First-principles data

Crystal & Symmetry & Theory & Mean distance from the Sc site to its 7 nearest neighbours [Å] \\
\hline
ScYO₄ & Cm, #8 & r²SCAN & 2.209 \\
YSc₃O₈ & Cm, #8 & HSE & 2.190 \\